Calculated properties

transition-state theory on optB88-vdW//r2SCAN+rVV10 predicts that Mo(CO)6 adsorbed on a full inhibitor layer of benzenethiol (bound by PhSH → C6H5* + S* + ½ H2; 2.0 per nm²) on bare tungsten(110) (1.48 nm² cell) (remark: not checked against measurements; with estimated vibrations) has a 150 °C rate constant for desorption as the intact molecule, as log10(k/s⁻¹) of 11.6.
transition-state theory on ωB97M-V//r2SCAN+rVV10 gives tetrakis(dimethylamido)hafnium adsorbed on a full inhibitor layer of HCOOH (bound by HCOOH + OH* → CHO2* + H2O; 4.1 per nm²) on amorphous SiO2 with 4.1 OH/nm² (1.45 nm² cell) (remark: not checked against measurements; one patch of a glass that a learned potential made; the slab has a lower form; with estimated vibrations) a 150 °C rate constant for desorption as the intact molecule, as log10(k/s⁻¹) of 11.7.
transition-state theory on r2SCAN+rVV10 gives tetrakis(dimethylamido)hafnium adsorbed on a full inhibitor layer of 1,3-dimethylimidazol-2-ylidene (bound by IMe → C5H7N2* + ½ H2; 3.8 per nm²) on bare ruthenium(0001) (1.57 nm² cell) (remark: not checked against measurements; with estimated vibrations) a 150 °C rate constant for desorption as the intact molecule, as log10(k/s⁻¹) of 11.6.
transition-state theory on ωB97M-V//r2SCAN+rVV10 gives H2 adsorbed on β-Si3N4(0001) with 6.0 OH and 6.0 NH per nm², carrying the product of O-H* + MoO2(acac)2 → O-MoO2(acac)* + Hacac (1.50 nm² cell) (remark: not checked against measurements; the slab has a lower form) a 150 °C rate constant for desorption as the intact molecule, as log10(k/s⁻¹) of 12.7, a 250 °C rate constant for desorption as the intact molecule, as log10(k/s⁻¹) of 12.6, a 350 °C rate constant for desorption as the intact molecule, as log10(k/s⁻¹) of 12.5 and a 450 °C rate constant for desorption as the intact molecule, as log10(k/s⁻¹) of 12.4.
transition-state theory on r2SCAN+rVV10 predicts that a full inhibitor layer of benzaldehyde (bound by benzaldehyde → benzaldehyde*) on amorphous HfO2 with 6.7 OH/nm² (1.19 nm² cell, 0.8 molecules per nm²) (remark: this method missed its lab check on layers' densities and losses; one more molecule would fit; one patch of a glass that a learned potential made; this layer may not form) has a 150 °C rate constant for desorption as the intact molecule, as log10(k/s⁻¹) of 3.0, a 250 °C rate constant for desorption as the intact molecule, as log10(k/s⁻¹) of 5.9, a 350 °C rate constant for desorption as the intact molecule, as log10(k/s⁻¹) of 7.8 and a 450 °C rate constant for desorption as the intact molecule, as log10(k/s⁻¹) of 9.2.
transition-state theory on r2SCAN+rVV10 gives (1-ethyl-1,4-cyclohexadiene)(ethylbenzene)ruthenium adsorbed on a full inhibitor layer of acetic acid (bound by AcOH → C2H3O2* + ½ H2; 5.6 per nm²) on bare TiN(100) (1.78 nm² cell) (remark: not checked against measurements; its electronic state is in doubt; with estimated vibrations) a 150 °C rate constant for desorption as the intact molecule, as log10(k/s⁻¹) of 12.9.
transition-state theory on optB88-vdW//r2SCAN+rVV10 gives tricarbonyl(cycloheptatriene)molybdenum adsorbed on silicon (100) surface, 2×1 dimer reconstruction, with one hydrogen atom on each dimer atom (1.18 nm² cell) (remark: not checked against measurements) a 150 °C rate constant for desorption as the intact molecule, as log10(k/s⁻¹) of 10.6, a 250 °C rate constant for desorption as the intact molecule, as log10(k/s⁻¹) of 12.0 and a 350 °C rate constant for desorption as the intact molecule, as log10(k/s⁻¹) of 12.9.
transition-state theory on r2SCAN+rVV10 predicts that Mo(CO)6 adsorbed on a full inhibitor layer of 1,3-dimethylimidazol-2-ylidene (bound by IMe → C5H7N2* + ½ H2; 2.6 per nm²), less one molecule per cell, on bare molybdenum(110) (1.54 nm² cell) (remark: not checked against measurements; with estimated vibrations) has a 150 °C rate constant for desorption as the intact molecule, as log10(k/s⁻¹) of 11.9.
transition-state theory on rev-vdW-DF2//r2SCAN+rVV10 gives (cyclopentadienyl)tris(dimethylamido)hafnium adsorbed on a full inhibitor layer of diethyl sulfide (bound by Et2S → C4H9S* + ½ H2; 2.7 per nm²) on bare Cu(111) (1.48 nm² cell) (remark: not checked against measurements; with estimated vibrations) a 150 °C rate constant for desorption as the intact molecule, as log10(k/s⁻¹) of 12.7.
transition-state theory on rev-vdW-DF2//r2SCAN+rVV10 predicts that tetrakis(dimethylamido)hafnium adsorbed on a full inhibitor layer of (dimethylamino)trimethylsilane (bound by SiMe3(NMe2) + H* → SiC3H9* + C2H7N; 2.7 per nm²) on amorphous Al2O3 with 7.2 OH/nm² (1.11 nm² cell) (remark: not checked against measurements; one patch of a glass that a learned potential made; the slab has a lower form; with estimated vibrations) has a 150 °C rate constant for desorption as the intact molecule, as log10(k/s⁻¹) of 12.2.